DFT results

GGA-PBEsol run on otherwise H-terminated Si(001)-2×1, band of the bend of SiH bonded to B and two Si (mixed with the rock of BH2 bonded to Ge and Si; one mode per cell) at the reacting site after the step BH3(g) → BH2* + H* (at the two atoms of one dimer (bare Si and bare Ge)), 2.4 nm² surface cell (remark: the product may have lower forms) finished: harmonic wavenumber = 593 1/cm